Computed values

Mn2AlSi [I4/mmm], (312) surface by r²SCAN -> work function 4.39 eV
Ti3ZnN [Cmcm], (011) surface by r²SCAN -> work function 3.81 eV
Ti10CoAs5 [I422], (100) surface by r²SCAN -> work function 3.97 eV
AgTe3 [Im-3m], (100) surface by r2SCAN+rVV10 -> work function 4.60 eV